Within DFT-r2SCAN, TiAgAuZn [F-43m] is found to have a Zn 3d orbital occupancy per atom of 10 and a centroid of the occupied Zn 3d PDOS (EF = 0) of -7.54 eV. Within DFT-r2SCAN, LaAs5 [P2_1/m] is found to have an As 4p orbital occupancy per atom of 3.3 and a normalized first moment of the occupied As 4p projected density of states about the VBM of -3.70 eV. CsBaAsS4 [Pnma] was studied in r2SCAN+rVV10, where its Cs 5p orbital occupancy per atom equals 6.0, its normalized first moment of the occupied Cs 5p projected density of states about the VBM equals -7.48 eV, its Ba 5p orbital occupancy per atom equals 6.0, its normalized first moment of the occupied Ba 5p projected density of states about the VBM equals -11.94 eV, its As 4s orbital occupancy per atom equals 1.4 and its normalized first moment of the occupied As 4s projected density of states about the VBM equals -12.98 eV. Y10B2Br15 [P-1] was studied in r2SCAN+rVV10, where its Y 4d orbital occupancy per atom equals 1.8, its centroid of the occupied Y 4d PDOS (EF = 0) equals -3.16 eV, its B 2p orbital occupancy per atom equals 2.7, its centroid of the occupied B 2p PDOS (EF = 0) equals -1.67 eV, its Br 4p orbital occupancy per atom equals 5.3 and its centroid of the occupied Br 4p PDOS (EF = 0) equals -5.37 eV. Li2Sr8B20O36(B2O5)(OH)2 [P-1] was studied in DFT-r2SCAN, where its H 1s orbital occupancy per atom equals 0.3, its normalized first moment of the occupied H 1s projected density of states about the VBM equals -6.98 eV, its B 2p orbital occupancy per atom equals 1.1, its normalized first moment of the occupied B 2p projected density of states about the VBM equals -5.89 eV, its O 2p orbital occupancy per atom equals 5.0 and its normalized first moment of the occupied O 2p projected density of states about the VBM equals -3.62 eV. Within r2SCAN+rVV10, arsenic mononitride (AsN) [C2/m] is found to have an As 4s orbital occupancy per atom of 1.8, a normalized first moment of the occupied As 4s projected density of states about the VBM of -9.80 eV, an As 4p orbital occupancy per atom of 3.0, a normalized first moment of the occupied As 4p projected density of states about the VBM of -2.42 eV, a N 2p orbital occupancy per atom of 3.0 and a normalized first moment of the occupied N 2p projected density of states about the VBM of -6.55 eV. Within DFT-r2SCAN, Pt3AuB [C2/m] is found to have a Pt 5d orbital occupancy per atom of 8.9, a centroid of the occupied Pt 5d PDOS (EF = 0) of -3.56 eV, an Au 5d orbital occupancy per atom of 9.7, a centroid of the occupied Au 5d PDOS (EF = 0) of -3.95 eV, a B 2p orbital occupancy per atom of 2.4 and a centroid of the occupied B 2p PDOS (EF = 0) of -5.59 eV. HfZnGaAl [Pmmm] was studied in DFT-r2SCAN, where its Hf 5d orbital occupancy per atom equals 3.7, its centroid of the occupied Hf 5d PDOS (EF = 0) equals -2.71 eV, its Zn 3d orbital occupancy per atom equals 9.9, its centroid of the occupied Zn 3d PDOS (EF = 0) equals -7.89 eV, its Ga 4s orbital occupancy per atom equals 1.1 and its centroid of the occupied Ga 4s PDOS (EF = 0) equals -7.34 eV. Li5AlO4 [Pmmn] was studied in DFT-r2SCAN, where its Al 3p orbital occupancy per atom equals 0.8, its normalized first moment of the occupied Al 3p projected density of states about the VBM equals -2.29 eV, its O 2p orbital occupancy per atom equals 5.4 and its normalized first moment of the occupied O 2p projected density of states about the VBM equals -1.19 eV. Mg2Pd3Zn6 [P-1] was studied in DFT-r2SCAN, where its Pd 4d orbital occupancy per atom equals 9.6, its centroid of the occupied Pd 4d PDOS (EF = 0) equals -3.42 eV, its Zn 3d orbital occupancy per atom equals 10 and its centroid of the occupied Zn 3d PDOS (EF = 0) equals -7.71 eV. Pd12Sn3Si [P4/mmm] was studied in DFT-r2SCAN, where its Si 3p orbital occupancy per atom equals 2.5 and its centroid of the occupied Si 3p PDOS (EF = 0) equals -4.47 eV. Ca2Cu3GaAl4 [P-4m2] was studied in DFT-r2SCAN, where its Al 3p orbital occupancy per atom equals 2.6 and its centroid of the occupied Al 3p PDOS (EF = 0) equals -2.71 eV. Within DFT-r2SCAN, LaAuO2 [Immm] is found to have an O 2p orbital occupancy per atom of 4.8 and a normalized first moment of the occupied O 2p projected density of states about the VBM of -3.21 eV. Within DFT-r2SCAN, RaSr2Y6O12 [P-6] is found to have an Y 4d orbital occupancy per atom of 1.2, a normalized first moment of the occupied Y 4d projected density of states about the VBM of -1.84 eV, an O 2p orbital occupancy per atom of 5.1 and a normalized first moment of the occupied O 2p projected density of states about the VBM of -1.24 eV. Within DFT-r2SCAN, Nb4AlC3 MAX phase is found to have a Nb 4d orbital occupancy per atom of 4.0, a centroid of the occupied Nb 4d PDOS (EF = 0) of -3.98 eV, an Al 3p orbital occupancy per atom of 2.1, a centroid of the occupied Al 3p PDOS (EF = 0) of -3.24 eV, a C 2p orbital occupancy per atom of 3.2 and a centroid of the occupied C 2p PDOS (EF = 0) of -4.82 eV. Fe13Co3 [P4/mmm] was studied in DFT-r2SCAN, where its Fe 3d orbital occupancy per atom equals 6.8, its centroid of the occupied Fe 3d PDOS (EF = 0) equals -2.41 eV, its Co 3d orbital occupancy per atom equals 7.8 and its centroid of the occupied Co 3d PDOS (EF = 0) equals -2.49 eV.